First-principles data

## Al1 Mg2 Na1 S4 (space group I-42m), +1.2% biaxial strain in the (100) plane
AM05 results
calculated band-gap energy: 3.3 eV

## Ti2N2O (space group Cmc21)
PBEsol results
direction-averaged n(0): 2.455